Computed values

Compound	Symmetry	Method	Electron mass (along a) [m_e]	Electron mass (along c) [m_e]	Electron mass (along b) [m_e]
Nb2S2ICl	#44	r2SCAN	0.67	4.3	8.4